Relaxed structures from a DFT study of these cases:
- an O vacancy with added Cl near the interface of orthorhombic Hf0.5Zr0.5O2(100) on amorphous Al2O3
- an O vacancy near the interface of orthorhombic Hf0.5Zr0.5O2(100) on amorphous Al2O3

They can include metastable forms and reference structures, such as a clean host or a free molecule. Learned potentials proposed many of the starting structures, and made any amorphous part.

A periodic cell (Al54ClHf25O180Zr25, charge -1), relaxed in r2SCAN:
285
Lattice="11.3069 0 0 0.0483 11.343 0 0 0 24.4208" pbc="T T T"
O 7.109 3.977 0.033
O 6.195 1.605 0.077
O 3.618 8.195 0.104
O 7.504 8.71 0.106
O 4.491 10.774 0.085
O 1.399 3.422 0.162
O 4.685 4.49 0.202
O 8.62 6.131 0.159
O 10.075 10.094 0.373
O 8.959 2.181 0.47
O 11.127 6.468 0.504
O 1.821 11.002 0.507
Zr 6.419 11.115 0.946
Zr 4.142 6.4 1.044
Zr 1.912 1.664 1.139
Zr 8.859 4.265 1.149
Zr 11.097 8.336 1.229
Hf 5.539 3.056 1.446
Hf 1.077 5.085 1.411
Hf 9.87 0.633 1.545
Hf 7.542 7.231 1.498
Hf 3.254 9.746 1.462
O 3.79 1.831 1.782
O 8.169 10.959 1.949
O 10.655 4.048 2.049
O 1.554 8.609 2.047
O 5.928 6.171 2.209
O 9.44 7.936 2.405
O 0.415 1.15 2.489
O 7.308 3.425 2.545
O 2.799 5.655 2.514
O 5.092 10.23 2.465
O 6.066 1.231 2.683
O 3.871 8.017 2.726
O 1.636 3.41 2.764
O 8.367 5.686 2.784
O 10.575 10.292 2.848
O 0.378 6.425 3.08
O 7.095 8.555 3.095
O 2.645 10.954 3.116
O 9.389 1.783 3.196
O 4.873 3.947 3.2
Zr 4.358 0.657 3.726
Zr 8.799 9.685 3.713
Zr 11.152 2.91 3.777
Zr 2.123 7.453 3.785
Zr 6.589 5.141 3.863
Hf 7.554 1.862 4.072
Hf 3.074 4.105 4.105
Hf 9.884 6.389 4.059
Hf 5.334 8.683 4.096
Hf 0.803 10.919 4.1
O 3.166 2.036 4.603
O 10 4.358 4.632
O 0.945 8.88 4.621
O 7.707 11.14 4.602
O 5.44 6.632 4.678
O 0.143 1.299 5.121
O 2.419 5.852 5.113
O 9.217 8.114 5.074
O 4.684 10.416 5.115
O 6.932 3.549 5.175
O 5.796 1.328 5.352
O 1.309 3.579 5.374
O 8.098 5.849 5.367
O 3.565 8.16 5.388
O 10.37 10.39 5.41
O 8.841 2.043 5.806
O 4.339 4.305 5.827
O 11.13 6.587 5.789
O 6.626 8.87 5.792
O 2.083 11.093 5.857
Zr 1.964 1.817 6.406
Zr 8.757 4.108 6.411
Zr 4.243 6.388 6.408
Zr 11.017 8.649 6.391
Zr 6.489 10.942 6.421
Hf 9.964 0.634 6.716
Hf 0.978 5.172 6.705
Hf 7.781 7.44 6.692
Hf 5.479 2.877 6.761
Hf 3.266 9.722 6.765
O 6.093 6.286 7.238
O 3.776 1.706 7.284
O 10.598 4.023 7.27
O 1.551 8.585 7.259
O 8.319 10.82 7.262
O 0.464 1.113 7.728
O 7.264 3.448 7.74
O 2.749 5.688 7.696
O 9.541 7.949 7.745
O 5.035 10.231 7.791
O 6.156 1.19 8.025
O 1.639 3.428 7.997
O 8.47 5.69 7.989
O 3.929 7.975 8.014
O 10.613 10.202 7.996
O 9.425 1.83 8.441
O 0.414 6.271 8.447
O 7.174 8.503 8.419
O 4.919 4.034 8.473
O 2.655 10.757 8.641
Zr 11.165 2.905 9.039
Zr 6.646 5.212 9.023
Zr 2.148 7.41 9.02
Zr 8.836 9.659 9.091
Zr 4.328 0.589 9.182
Hf 7.617 1.942 9.338
Hf 3.11 4.094 9.336
Hf 0.716 10.838 9.28
Hf 9.931 6.389 9.365
Hf 5.421 8.582 9.41
O 0.88 8.765 9.831
O 7.777 11.256 9.814
O 3.183 2.103 9.863
O 5.41 6.58 9.874
O 10.077 4.36 10.006
O 2.553 5.816 10.242
O 0.178 1.26 10.286
O 7.073 3.649 10.318
O 9.395 8.1 10.403
O 4.935 10.308 10.465
O 8.099 5.923 10.563
O 10.257 10.447 10.608
O 5.798 1.45 10.696
O 1.338 3.545 10.657
O 3.562 8.173 10.725
O 7.012 8.987 10.939
O 8.838 1.965 11.188
O 4.423 4.29 11.231
O 11.153 6.588 11.189
O 1.46 10.723 11.328
Zr 2.006 1.454 11.451
Zr 6.774 11.032 11.539
Zr 8.629 4.158 11.659
Zr 4.121 6.289 11.718
Zr 11.164 8.787 11.657
Hf 3.234 9.938 11.79
Hf 0.761 4.996 11.909
Hf 7.957 7.443 11.977
Hf 10.123 0.629 12.148
Hf 5.303 2.766 12.272
O 5.995 6.876 12.365
O 10.433 4.034 12.672
O 2.283 5.961 12.697
O 8.487 10.701 12.682
O 3.405 2.057 12.794
O 0.467 1.591 12.936
O 1.551 8.492 12.861
O 7.115 3.387 12.996
O 8.421 5.699 13.116
O 9.738 8.084 13.108
O 6.117 0.908 13.193
Cl 5.37 9.647 13.156
O 11.034 10.306 13.239
O 9.472 1.881 13.913
O 1.321 3.901 13.889
O 4.038 6.978 13.886
O 7.508 8.201 13.921
O 2.949 10.37 13.867
Al 11.011 2.9 13.953
O 4.377 3.918 14.093
Al 2.093 7.061 14.117
Al 5.814 7.503 14.083
Al 8.786 9.538 14.056
Al 2.863 2.997 14.189
Al 1.241 9.868 14.185
Al 7.965 2.651 14.347
O 0.285 6.353 14.531
Al 10.168 7.346 14.74
Al 6.386 0.309 14.834
Al 7.848 5.608 14.775
O 6.144 5.933 14.902
Al 4.413 5.388 15.064
Al 4.129 9.861 15.181
O 7.8 10.548 15.231
O 1.696 8.4 15.321
O 8.219 4.025 15.437
O 10.062 9.023 15.434
O 6.987 1.79 15.485
Al 0.907 4.913 15.461
O 2.596 5.686 15.459
O 2.3 2.171 15.55
O 10.84 3.745 15.633
O 5.288 8.453 15.563
O 0.842 10.951 15.647
O 8.984 6.546 15.785
O 5.047 11.272 15.818
Al 1.624 0.959 16.509
Al 11.03 9.975 16.586
Al 9.434 3.892 16.732
O 3.218 9.925 16.671
O 4.456 5.006 16.867
Al 8.215 10.289 16.931
Al 2.184 8.612 17.016
Al 6.147 8.138 17.082
Al 7.311 1.979 17.18
O 1.09 5.175 17.303
O 7.879 8.621 17.342
O 9.056 2.267 17.369
Al 2.877 5.62 17.428
O 9.809 10.881 17.424
O 6.681 6.46 17.5
Al 4.338 11.045 17.537
O 7.266 0.268 17.719
Al 8.58 6.853 17.674
O 2.793 0.716 17.839
O 0.424 1.36 17.771
O 3.066 7.345 17.788
O 0.695 9.167 17.834
O 6.41 3.217 17.871
Al 5.903 4.863 17.861
O 9.044 5.044 18.019
O 5.367 9.443 17.963
Al 10.07 1.121 18.315
O 10.317 7.153 18.309
Al 0.193 5.85 18.65
O 5.058 0.338 19.021
Al 1.627 1.107 19.165
O 3.102 5.331 19.28
Al 11.33 8.338 19.325
Al 6.885 0.117 19.437
O 1.206 7.01 19.521
O 5.832 4.929 19.648
Al 5.001 9.218 19.64
O 7.989 6.801 19.742
Al 3.055 7.22 19.739
O 10.209 2.153 19.812
O 1.67 2.853 19.751
O 3.218 9.208 19.838
O 8.832 0.212 19.911
O 10.852 4.766 19.87
O 4.991 7.478 19.86
Al 9.041 5.149 19.989
O 0.516 11.199 19.969
Al 3.05 3.887 20.239
O 9.81 8.919 20.155
O 4.441 2.835 20.339
O 8.1 3.722 20.32
Al 6.303 6.441 20.317
O 6.832 1.629 20.353
Al 0.094 3.223 20.446
O 6.426 10.042 20.359
O 2.744 0.55 20.498
Al 4.417 1.089 20.461
Al 6.263 3.38 20.457
Al 8.605 2.011 20.627
Al 2.049 10.248 20.741
Al 10.253 10.599 20.664
O 0.805 8.966 20.98
Al 8.893 7.705 21.157
O 9.294 6.004 21.606
O 3.036 7.181 21.798
O 2.513 4.311 21.931
O 4.989 0.31 21.969
O 7.731 8.72 22.043
O 0.226 2.763 22.145
O 6.394 6.26 22.062
Al 6.315 10.32 22.11
O 6.224 3.517 22.273
O 8.741 2.07 22.394
O 0.459 6.367 22.439
Al 0.267 8.123 22.415
O 2.777 10.111 22.412
O 10.278 10.606 22.411
O 5.285 8.908 22.532
Al 2.121 5.917 22.637
Al 3.583 8.564 22.797
Al 1.803 2.998 22.921
O 9.864 8.014 22.906
Al 3.633 0.146 23.119
Al 6.574 7.789 23.098
Al 10.054 6.011 23.306
O 2.74 1.617 23.382
Al 7.295 2.499 23.39
Al 10.183 2.477 23.421
Al 6.041 4.984 23.387
Al 8.838 9.6 23.411
O 7.435 10.896 23.373
O 10.033 4.232 23.774
O 0.816 8.957 23.826
Al 0.245 10.697 23.819
O 11.144 1.113 24.24
O 5.915 6.694 24.32
O 2.412 5.853 24.365

A periodic cell (Al54ClHf25O180Zr25, charge -3), relaxed in r2SCAN:
285
Lattice="11.3069 0 0 0.0483 11.343 0 0 0 24.4208" pbc="T T T"
O 7.119 3.979 0.03
O 6.19 1.608 0.069
O 3.625 8.191 0.101
O 7.526 8.684 0.089
O 4.499 10.769 0.081
O 1.403 3.415 0.161
O 4.691 4.486 0.196
O 8.632 6.12 0.159
O 10.084 10.077 0.37
O 8.955 2.172 0.462
O 11.135 6.461 0.498
O 1.829 10.997 0.499
Zr 6.421 11.131 0.965
Zr 1.921 1.66 1.147
Zr 4.154 6.402 1.054
Zr 8.868 4.259 1.161
Zr 11.113 8.324 1.245
Hf 1.087 5.083 1.424
Hf 5.549 3.063 1.452
Hf 7.561 7.227 1.506
Hf 3.271 9.745 1.47
Hf 9.881 0.626 1.553
O 3.797 1.836 1.776
O 8.18 10.954 1.935
O 10.669 4.037 2.038
O 1.578 8.6 2.037
O 5.951 6.154 2.195
O 9.456 7.935 2.408
O 0.43 1.15 2.491
O 7.323 3.424 2.539
O 2.814 5.652 2.515
O 5.109 10.235 2.46
O 6.078 1.235 2.669
O 3.898 8.014 2.71
O 1.645 3.412 2.772
O 8.386 5.685 2.784
O 10.592 10.296 2.838
O 0.39 6.431 3.066
O 7.115 8.556 3.082
O 2.66 10.956 3.108
O 9.401 1.785 3.184
O 4.882 3.943 3.196
Zr 4.375 0.664 3.74
Zr 8.821 9.694 3.734
Zr 11.167 2.911 3.796
Zr 2.15 7.452 3.792
Zr 6.608 5.141 3.878
Hf 7.569 1.867 4.084
Hf 3.088 4.101 4.129
Hf 9.902 6.394 4.079
Hf 5.366 8.68 4.107
Hf 0.823 10.928 4.115
O 3.173 2.03 4.622
O 10.014 4.358 4.62
O 0.969 8.889 4.599
O 7.714 11.152 4.587
O 5.462 6.625 4.662
O 0.161 1.308 5.128
O 2.428 5.851 5.107
O 9.239 8.126 5.077
O 4.707 10.416 5.107
O 6.947 3.551 5.171
O 5.777 1.344 5.322
O 1.324 3.585 5.394
O 8.125 5.855 5.368
O 3.601 8.136 5.351
O 10.39 10.402 5.383
O 8.861 2.049 5.787
O 4.353 4.3 5.814
O 11.139 6.583 5.782
O 6.651 8.865 5.775
O 2.097 11.094 5.868
Zr 8.774 4.111 6.429
Zr 4.264 6.378 6.423
Zr 11.051 8.673 6.406
Zr 1.972 1.83 6.45
Zr 6.496 10.97 6.452
Hf 9.99 0.637 6.73
Hf 0.996 5.195 6.732
Hf 7.809 7.463 6.708
Hf 3.301 9.686 6.749
Hf 5.5 2.871 6.794
O 6.127 6.307 7.215
O 1.587 8.461 7.181
O 8.372 10.79 7.223
O 10.62 4.033 7.266
O 3.755 1.746 7.388
O 0.462 1.161 7.742
O 7.268 3.492 7.721
O 2.764 5.71 7.692
O 9.59 7.966 7.744
O 5.065 10.224 7.783
O 6.248 1.201 7.901
O 1.684 3.447 8.034
O 8.492 5.716 7.993
O 3.975 7.954 7.983
O 10.717 10.243 7.974
O 9.416 1.849 8.411
O 4.93 4.115 8.438
O 7.219 8.525 8.416
O 0.422 6.274 8.464
O 2.655 10.469 8.561
Zr 11.179 2.898 9.047
Zr 6.65 5.26 9.027
Zr 2.169 7.46 9.008
Zr 8.946 9.689 9.052
Zr 4.021 0.552 9.284
Hf 7.596 1.923 9.316
Hf 3.157 4.133 9.381
Hf 9.942 6.387 9.387
Hf 5.45 8.641 9.393
Hf 0.834 10.938 9.391
O 7.821 11.222 9.777
O 5.427 6.645 9.865
O 0.902 8.784 9.855
O 10.091 4.367 10.002
O 2.543 5.846 10.244
O 3.63 2.351 10.26
O 7.066 3.663 10.253
O 11.297 1.329 10.402
O 9.38 8.112 10.408
O 4.88 10.336 10.485
O 5.904 1.399 10.644
O 1.374 3.527 10.632
O 8.098 5.926 10.576
O 10.279 10.441 10.599
O 3.538 8.209 10.718
O 6.945 8.966 10.947
O 8.769 1.979 11.183
O 11.155 6.602 11.19
O 4.491 4.461 11.274
Zr 1.968 1.496 11.374
O 1.372 10.721 11.474
Zr 6.778 11.023 11.5
Zr 11.148 8.795 11.647
Zr 8.569 4.133 11.657
Zr 4.106 6.373 11.742
Hf 3.195 9.957 11.802
Hf 0.764 5 11.879
Hf 7.939 7.459 11.986
Hf 10.097 0.672 12.111
Hf 5.156 2.705 12.081
O 5.985 6.908 12.394
O 10.426 4.063 12.63
O 8.472 10.69 12.622
O 2.249 5.99 12.709
O 3.39 1.993 12.85
O 6.991 3.402 12.91
O 1.497 8.5 12.899
O 0.41 1.58 12.977
O 8.392 5.692 13.12
O 9.745 8.05 13.109
O 6.135 0.903 13.163
Cl 5.346 9.664 13.161
O 10.885 10.286 13.336
O 9.375 1.957 13.86
Al 10.951 2.919 13.919
O 1.293 3.902 13.88
O 4.01 7.024 13.912
O 7.528 8.231 13.927
O 2.915 10.365 13.897
Al 8.905 9.593 14.004
O 4.301 3.953 14.096
Al 2.048 7.078 14.133
Al 5.819 7.538 14.095
Al 2.839 2.986 14.189
Al 1.191 9.885 14.185
Al 7.82 2.658 14.267
O 0.259 6.351 14.565
Al 10.129 7.326 14.745
Al 6.388 0.285 14.792
Al 7.802 5.604 14.76
O 6.112 5.962 14.92
Al 4.377 5.406 15.048
Al 4.116 9.857 15.173
O 7.855 10.575 15.198
O 1.65 8.412 15.348
O 8.133 4.009 15.41
O 6.931 1.78 15.472
Al 0.89 4.895 15.451
O 2.566 5.712 15.479
O 10.055 8.983 15.486
O 2.274 2.229 15.598
O 10.791 3.76 15.61
O 5.295 8.47 15.577
O 0.829 10.957 15.669
O 8.951 6.512 15.794
O 5.058 11.251 15.814
Al 1.616 0.974 16.505
Al 11.04 9.949 16.602
Al 9.374 3.899 16.682
O 3.224 9.906 16.679
O 4.442 5.008 16.866
Al 8.236 10.279 16.894
Al 2.18 8.604 17.023
Al 6.149 8.139 17.084
Al 7.289 1.964 17.152
O 9.036 2.267 17.34
O 1.079 5.136 17.311
O 7.878 8.62 17.343
Al 2.86 5.608 17.417
O 9.821 10.875 17.436
O 6.667 6.46 17.517
Al 4.343 11.034 17.525
O 7.282 0.253 17.709
Al 8.569 6.839 17.664
O 2.788 0.698 17.831
O 0.427 1.371 17.779
O 3.045 7.331 17.804
O 6.403 3.204 17.872
Al 5.891 4.852 17.852
O 0.701 9.158 17.865
O 9.015 5.027 18.01
O 5.364 9.43 17.978
Al 10.067 1.141 18.268
O 10.311 7.129 18.311
Al 0.183 5.822 18.645
O 5.064 0.348 18.998
Al 1.632 1.088 19.163
O 3.095 5.313 19.283
Al 11.328 8.312 19.333
Al 6.886 0.098 19.425
O 1.192 6.975 19.533
O 5.831 4.915 19.644
Al 4.992 9.194 19.648
O 7.987 6.789 19.744
Al 3.044 7.196 19.74
O 10.19 2.119 19.8
O 1.663 2.831 19.762
O 3.212 9.186 19.845
O 8.796 0.181 19.95
O 10.836 4.733 19.859
O 4.982 7.456 19.869
Al 9.03 5.13 19.979
O 0.522 11.189 19.985
Al 3.04 3.872 20.243
O 9.813 8.904 20.153
O 4.434 2.825 20.343
O 8.096 3.7 20.317
Al 6.303 6.427 20.311
O 6.813 1.615 20.352
Al 0.077 3.191 20.437
O 6.403 10.037 20.36
O 2.758 0.528 20.485
Al 4.43 1.077 20.454
Al 6.259 3.368 20.454
Al 8.588 1.982 20.627
Al 2.047 10.233 20.742
Al 10.245 10.59 20.66
O 0.81 8.944 20.981
Al 8.897 7.689 21.158
O 9.298 5.985 21.6
O 3.036 7.167 21.803
O 2.506 4.299 21.934
O 4.988 0.302 21.97
O 7.733 8.713 22.03
O 0.217 2.744 22.138
O 6.403 6.25 22.056
Al 6.315 10.314 22.113
O 6.227 3.513 22.271
O 8.737 2.059 22.39
O 0.462 6.351 22.439
Al 0.27 8.108 22.418
O 2.781 10.1 22.409
O 10.285 10.593 22.408
O 5.288 8.896 22.529
Al 2.124 5.904 22.647
Al 3.586 8.553 22.798
Al 1.793 2.986 22.922
O 9.864 8 22.89
Al 3.632 0.137 23.121
Al 6.584 7.781 23.095
Al 10.057 5.995 23.308
O 2.737 1.608 23.369
Al 7.301 2.5 23.398
Al 10.176 2.464 23.424
Al 6.043 4.98 23.39
Al 8.841 9.589 23.413
O 7.438 10.883 23.374
O 10.035 4.219 23.768
O 0.82 8.944 23.824
Al 0.25 10.684 23.823
O 11.143 1.103 24.238
O 5.916 6.689 24.31
O 2.421 5.848 24.37

A periodic cell (Al54ClHf25O180Zr25, charge +2, net moment 1 μB), relaxed in HSE06:
285
Lattice="11.3069 0 0 0.0483 11.343 0 0 0 24.4208" pbc="T T T"
O 6.221 1.603 0.103
O 7.125 3.993 0.068
O 3.64 8.174 0.084
O 7.508 8.703 0.108
O 4.508 10.763 0.086
O 1.42 3.409 0.193
O 4.705 4.499 0.221
O 8.667 6.12 0.241
O 10.075 10.116 0.37
O 8.944 2.184 0.46
O 11.165 6.509 0.547
O 1.832 11.01 0.505
Zr 6.421 11.112 0.945
Zr 4.156 6.386 1.041
Zr 1.919 1.649 1.146
Zr 8.861 4.255 1.186
Zr 11.101 8.386 1.232
Hf 1.082 5.078 1.428
Hf 3.258 9.729 1.446
Hf 9.868 0.636 1.543
Hf 5.539 3.048 1.453
Hf 7.553 7.235 1.508
O 3.789 1.833 1.81
O 8.167 10.963 1.961
O 10.649 4.072 2.104
O 1.545 8.622 2.068
O 5.922 6.211 2.235
O 9.455 7.936 2.415
O 0.412 1.153 2.493
O 2.805 5.655 2.517
O 5.087 10.224 2.461
O 7.3 3.421 2.567
O 6.059 1.22 2.696
O 3.858 8.011 2.72
O 1.627 3.41 2.791
O 8.351 5.681 2.817
O 10.578 10.279 2.829
O 0.393 6.407 3.12
O 7.107 8.564 3.11
O 2.651 10.963 3.095
O 9.391 1.792 3.197
O 4.88 3.963 3.209
Zr 4.348 0.643 3.705
Zr 8.809 9.668 3.695
Zr 11.147 2.904 3.777
Zr 2.115 7.431 3.774
Zr 6.579 5.139 3.856
Hf 7.552 1.85 4.064
Hf 3.074 4.092 4.105
Hf 9.885 6.372 4.065
Hf 5.328 8.656 4.073
Hf 0.81 10.904 4.073
O 3.187 2.03 4.626
O 0.956 8.869 4.642
O 7.726 11.125 4.622
O 10.012 4.347 4.68
O 5.458 6.626 4.715
O 0.151 1.283 5.117
O 2.417 5.831 5.122
O 9.216 8.104 5.077
O 4.691 10.396 5.108
O 6.936 3.545 5.186
O 5.803 1.308 5.356
O 1.31 3.55 5.401
O 8.091 5.835 5.389
O 3.558 8.124 5.374
O 10.362 10.375 5.388
O 8.844 2.044 5.809
O 4.347 4.308 5.84
O 11.128 6.583 5.805
O 6.618 8.866 5.803
O 2.094 11.094 5.811
Zr 1.958 1.786 6.377
Zr 8.741 4.091 6.395
Zr 4.219 6.368 6.396
Zr 11.004 8.633 6.355
Zr 6.499 10.906 6.362
Hf 9.973 0.619 6.675
Hf 5.494 2.88 6.726
Hf 0.956 5.149 6.704
Hf 7.733 7.42 6.697
Hf 3.253 9.697 6.722
O 3.783 1.732 7.293
O 10.569 4.013 7.31
O 6.058 6.275 7.277
O 1.526 8.588 7.29
O 8.313 10.828 7.281
O 0.444 1.116 7.712
O 2.722 5.665 7.707
O 9.504 7.954 7.74
O 7.259 3.413 7.768
O 5.041 10.206 7.79
O 6.144 1.15 8.008
O 1.611 3.385 8.03
O 8.421 5.669 7.992
O 3.885 7.959 8.012
O 10.651 10.188 7.964
O 0.367 6.304 8.439
O 9.407 1.781 8.452
O 4.91 3.988 8.496
O 7.152 8.522 8.472
O 2.68 10.829 8.463
Zr 4.385 0.575 9.004
Zr 11.107 2.862 9.007
Zr 6.61 5.165 9.021
Zr 2.095 7.385 8.973
Zr 8.866 9.7 8.995
Hf 0.799 10.847 9.233
Hf 3.097 4.002 9.332
Hf 9.848 6.401 9.314
Hf 7.602 1.888 9.361
Hf 5.369 8.57 9.411
O 3.226 1.971 9.924
O 5.387 6.545 9.875
O 0.963 8.841 9.933
O 7.732 11.171 9.912
O 10.136 4.383 10.03
O 2.427 5.723 10.232
O 0.176 1.205 10.288
O 7.031 3.595 10.365
O 9.233 8.123 10.386
O 4.709 10.342 10.535
O 10.274 10.439 10.55
O 8.088 5.855 10.561
O 5.776 1.359 10.661
O 1.329 3.458 10.669
O 3.5 8.024 10.668
O 8.871 2.003 11.138
O 11.085 6.667 11.101
O 6.707 8.894 11.086
O 2.046 10.961 11.059
O 4.339 4.216 11.266
Zr 1.882 1.606 11.482
Zr 10.956 8.755 11.576
Zr 6.629 10.912 11.572
Zr 8.661 4.133 11.659
Hf 0.756 5.101 11.715
Zr 4.062 6.236 11.671
Hf 3.098 9.546 11.932
Hf 7.806 7.357 11.976
Hf 10.021 0.616 12.142
Hf 5.375 2.708 12.177
O 5.896 6.686 12.402
O 3.461 1.907 12.737
O 10.564 4.116 12.658
O 2.255 5.82 12.744
O 1.452 8.486 12.733
O 8.41 10.639 12.72
O 0.419 1.606 12.893
O 7.12 3.361 12.972
O 11.049 10.311 13.027
O 8.347 5.639 13.117
O 9.606 8.035 13.084
O 6.115 0.902 13.172
O 3.832 7.487 13.49
Cl 5.191 9.795 13.523
O 2.596 10.582 13.664
O 9.47 1.953 13.824
Al 11.033 2.936 13.937
O 7.311 8.124 13.886
Al 5.599 7.476 14.047
Al 2.111 7.067 14.086
Al 8.591 9.416 14.091
Al 2.945 2.695 14.247
O 1.475 3.638 14.205
Al 1.046 9.841 14.155
Al 7.968 2.675 14.335
O 4.407 3.632 14.326
O 0.312 6.321 14.517
Al 10.155 7.283 14.679
Al 6.401 0.279 14.824
Al 7.726 5.616 14.78
O 5.939 5.848 14.855
Al 3.519 11.173 15.003
O 1.617 8.428 15.232
O 2.575 1.364 15.324
Al 4.411 5.054 15.316
O 10.014 8.982 15.325
O 7.67 10.405 15.299
O 8.169 4.037 15.45
O 2.737 5.779 15.412
O 7.13 1.701 15.459
Al 0.966 4.905 15.458
O 10.84 3.745 15.576
O 0.626 10.896 15.612
O 8.897 6.585 15.681
O 4.967 0.25 15.834
O 5.308 7.773 15.881
O 3.087 10.203 16.431
Al 1.567 0.668 16.62
Al 10.906 9.859 16.593
Al 9.473 3.823 16.663
Al 2.227 8.731 16.872
Al 8.086 10.184 17.013
O 4.385 4.907 17.079
Al 7.344 1.924 17.161
O 1.127 5.186 17.262
O 9.077 2.232 17.367
O 9.713 10.779 17.45
Al 2.844 5.729 17.549
O 6.865 6.188 17.482
Al 6.092 7.898 17.54
O 7.79 8.524 17.48
Al 4.357 11.093 17.506
Al 8.648 6.806 17.563
O 7.22 0.244 17.747
O 0.402 1.278 17.785
O 9.508 5.098 17.834
O 2.979 7.469 17.812
O 0.76 9.245 17.795
O 5.251 9.519 17.776
O 2.788 0.74 17.924
O 6.412 3.125 17.863
Al 5.927 4.749 17.954
O 10.3 7.351 18.068
Al 10.035 1.055 18.35
Al 11.201 5.797 18.452
O 5.026 0.252 19.09
Al 1.603 1.131 19.23
Al 11.295 8.353 19.227
O 5.562 7.635 19.348
O 3.088 5.465 19.383
O 0.999 6.925 19.422
Al 6.901 0.158 19.474
Al 5.058 9.337 19.534
O 1.679 2.901 19.747
O 5.834 4.92 19.709
O 10.245 2.172 19.809
O 8.18 6.67 19.804
Al 2.718 7.279 19.799
O 8.874 0.241 19.885
O 3.321 9.115 19.921
O 10.818 4.827 19.958
O 0.528 11.168 19.993
O 9.858 8.894 20.203
O 8.11 3.736 20.314
Al 3.06 3.944 20.266
Al 9.091 5.146 20.315
Al 6.441 6.442 20.272
O 6.858 1.651 20.38
O 4.436 2.846 20.357
O 6.489 10.062 20.352
O 2.725 0.549 20.54
Al 4.391 1.095 20.49
Al 0.106 3.27 20.459
Al 6.264 3.377 20.536
Al 8.642 2.035 20.636
Al 10.263 10.597 20.673
Al 2.081 10.228 20.755
O 0.907 8.884 20.929
Al 8.956 7.7 21.254
O 9.248 5.998 21.843
O 3.025 7.173 21.759
O 4.987 0.303 21.973
O 2.522 4.318 21.958
O 6.347 6.291 22.02
O 7.746 8.711 22.049
Al 6.315 10.317 22.104
O 0.245 2.791 22.155
O 6.266 3.519 22.321
O 8.78 2.11 22.398
Al 0.289 8.152 22.409
O 2.785 10.102 22.424
O 10.311 10.609 22.407
O 0.471 6.395 22.474
O 5.293 8.892 22.492
Al 2.124 5.918 22.661
Al 3.598 8.558 22.775
Al 1.819 3.002 22.946
O 9.892 8.059 22.933
Al 3.634 0.141 23.132
Al 6.576 7.788 23.09
O 2.751 1.617 23.405
Al 10.217 2.5 23.438
Al 6.061 4.991 23.402
Al 10.114 6.027 23.439
Al 8.834 9.605 23.424
O 7.432 10.888 23.376
Al 7.358 2.502 23.452
O 0.823 8.98 23.833
Al 0.252 10.715 23.817
O 10.095 4.236 23.865
O 11.15 1.125 24.256
O 5.953 6.674 24.316
O 2.429 5.843 24.38
